CeTeCl, film, in (001) orientation,, t ≈ 8 Å, outermost Te atoms replaced with O by PBEsol -> E_vac − E_F 3.74 eV
HgCd2S2Se in Cmc21, no. 36 by Stillinger-Weber (force field) -> lowest zone-center optical phonon frequency (negative if imaginary) 67.29 cm-1
AgTl2VCl6, (10-10) film, about 12 Å thick (on the ordered crystal's own axes), with Br for the outermost Cl by r²SCAN -> E_vac − E_CBM 5.09 eV
Sr4Ba3 in I4/mmm, no. 139, (1 0 1) surface, film 9.5 angstroms in thickness by vdW-DF3-opt1 (remark: doubtful: it includes the strain energy of another functional's geometry) -> surface energy σ 0.42 J m⁻²
Sr4Au2N in I4/mmm by r²SCAN -> volume per atom 29.5 Å³ per atom
CsK4H5 in C2/m, (100) surface, 11.7 Å film by HSE06 -> calculated smallest valence-to-conduction band gap at the same k-point 3.665 eV
NbSn in Cmcm, (001) surface, 11.1 Å film by PBEsol -> density of states N(E) averaged over approximately E_F ± 0.2 eV 0.550 states/eV per atom
Zn2CdTe3 in Cmc21, no. 36 by r²SCAN+SOC -> electron band mass 0.10 m_0